Computed values

HSE06 predicts that W₈MgBa₇N₂₄ [P1] has a mean atomic volume of 16.6 Å3/atom.
r²SCAN predicts that an AgRuS₂O₈(112) slab [C2/m] has a specific surface energy of 0.50 J/m^2.
r²SCAN predicts that Co₁₂NdB₆ [R3̄m] has a mass density of 8.10 g/cm^3, an energy above the lowest-energy combination of other phases of -2 meV/atom and a N(EF) of 0.55 per eV per atom.
derived from HSE06, and from the study of doping limits (r2SCAN, against HSE06's band edges) gives Sr2CaMoO6 [P21/c] an energy difference between the n-type and p-type doping limits of 2.63 eV.